DFT results

| compound | symmetry | functional | calculated bandgap [eV] |
|---|---|---|---|
| Y4Cd2MgZnAs4O4 | I-42m | M06-HF | 5.81 |